r2SCAN predicts that Be13Ba (Fm-3c) (face: (1 0 0)) has an area fraction of {100} facets in the Wulff shape of 68 %. r2SCAN gives Sc12AlSe16 (P2/m) an area fraction of {100} facets in the Wulff shape of 0.0 %.